formula & space group & case & functional & remark & result \\
\hline
CaF$_{2}$ & #225 & defect pair of Y incorporated on the Ca sublattice and a missing F atom, charge-state-specific ground-state geometry & HSE06 hybrid DFT & not checked against measurements & relaxation volume (charge state -1, electron reservoir at the VBM) 9.6 Å^3; relaxation volume at charge -1, Fermi level at the bottom of the conduction band -2.6 Å^3 \\
AlAs & - & defect pair of a missing Al atom and interstitial H, charge-state-specific ground-state geometry & DD-r2SCAN & not checked against measurements & relaxation volume (charge state -2, electron reservoir at the VBM) -4.0 Å^3; relaxation volume at charge -2, Fermi level at the bottom of the conduction band 1.9 Å^3; strain derivative of the defect formation energy, dE_f/dε, for biaxial tension in the (001) plane, q = -2, E$_{F}$ at the VBM 20 meV/%; strain derivative of the defect formation energy for uniaxial stress along [110] (tensile strain positive), charge state -2, E$_{F}$ at the VBM, minimum over defect orientations 2 meV/%; formation energy change per unit tensile strain under [110] uniaxial stress, highest value over orientations, q = -2, E$_{F}$ at the valence band maximum 18 meV/% \\
4H-SiC & - & defect pair of B incorporated on the Si sublattice and Ga incorporated on the Si sublattice, charge-state-specific ground-state geometry & DD-r2SCAN & not checked against measurements & relaxation volume in charge state 0 -1.1 Å^3; slope of the defect formation energy versus biaxial strain in the (001) plane (tensile positive) for charge state 0 69 meV/%; rate of change of the formation energy with uniaxial-stress tensile strain along [100], q = 0, lowest value over orientations -9 meV/%; highest slope of formation energy vs. tensile strain among defect orientations, uniaxial stress along [100], charge 0 83 meV/% \\
GaAs & - & Ir incorporated on the Ga sublattice, charge-state-specific ground-state geometry & r2SCAN meta-GGA & the spin is unsure & relaxation volume in charge state 0 -1.9 Å^3; lowest (most negative or least positive) strain derivative of the formation energy among defect orientations, (001) biaxial tension, q = 0 -56 meV/%; maximum dE_f/dε over defect orientations for biaxial tensile strain in the (001) plane, charge state 0 43 meV/%; rate of change of the formation energy with uniaxial-stress tensile strain along [110], q = 0, lowest value over orientations -28 meV/%; highest slope of formation energy vs. tensile strain among defect orientations, uniaxial stress along [110], charge 0 21 meV/% \\